DFT results

Compound; Space group; Case; Theory; Substitution energy [eV]
Fr4TlF5; I4, No. 79; O dopant on a F site (5-fold site), 1/15 substitution; r2SCAN; 3.80